Calculated properties

Within PET-OMat-S+D3(BJ) (machine-learned potential), InGaAl2As2Sb2 (Pm) is found to have a longitudinal sound velocity vl (polycrystalline) of 4.318 km/s, a speed of sound (shear waves, polycrystal) of 2.373 km/s and an elastic-constant Debye temperature TD of 261.6 K. Within PW91, the (100) surface of HfWTe8 (P422) (19.4 Å film) is found to have a calculated band-gap energy of 0.0 eV. Within DFT (PBEsol), neutral gallium on the indium site (site 1 of 3) in In₅GaP₆ (P4̄m2, tetragonal) (24-atom cell) is found to have an average outward relaxation of the first-neighbor shell around the defect of -0.139 Å and a largest displacement magnitude among host-lattice atoms of 0.146 Å. BaMnO₃ (P6₃mc, hexagonal) was studied in DFT (PBEsol), where its calculated highest occupied to lowest unoccupied eigenvalue gap equals 0.000 eV.